First-principles data

When Sc2Ag2Cu2InGa (space group #115) is calculated with HSE06, the bulk elastic modulus is 97 GPa. We ran PET-OMAD-S (machine-learned potential) on NbMoAlC (space group P-3m1) and found that its bulk elastic modulus is 171 GPa. When La2AgAuGa4 (space group #38) is calculated with PBEsol, the bulk elastic modulus is 85 GPa. When CsBaP (space group #129) is calculated with LDA, the bulk elastic modulus is 18 GPa. We ran PBEsol on Sr4CaHg (space group #123) and found that its bulk elastic modulus is 17 GPa. When Rb2CaHgF6 (space group Fm-3m) is calculated with PBEsol, the bulk elastic modulus is 55 GPa. When Ca2C (space group #225) is calculated with optB86b-vdW, the bulk elastic modulus is 58 GPa. We ran SevenNet-l3i5 (machine-learned potential) on W2CoPt2Si4 (space group #156) and found that its bulk elastic modulus is 178 GPa. When Zr3TiIn2C2 (space group #156) is calculated with PBEsol, the bulk elastic modulus is 130 GPa. When V7Cr (space group I4/mmm) is calculated with r2SCAN, the bulk elastic modulus is 201 GPa. We ran PET-OMat-S+D3(BJ) (machine-learned potential) on Cd5HgSe4Te2 (space group #156) and found that its bulk elastic modulus is 45 GPa. When InSb (space group #160) (lattice parameters set to BiSb values) is calculated with vdW-DF-C09, the bulk elastic modulus is 21 GPa. As measured, unstrained InSb (phase not stated) has a bulk modulus of 46.9 GPa (298 K, cubic, from single-crystal elastic constants).